| crystal | system | method | remark | defect level (+4/+3) above E_V of a-In3GaZn2O8 [eV] | defect level (+4/+2) above E_V of a-In3GaZn2O8 [eV] |
|---|---|---|---|---|---|
| interstitial C atom in the vicinity of the a-HfO2/a-In3GaZn2O8 interface | 0.9 Å into the amorphous In3GaZn2O8 from interface 2, bonded to 3 O at charge +4, bonded to 1 In + 2 O at charge +2 | r2SCAN | one site in one model; one charge is only metastable; includes a wider rearrangement of the stack; not converged with the cell's size; its depth differs with its charge; the same calculation in HSE06 missed its lab check | 3.56 | 2.21 |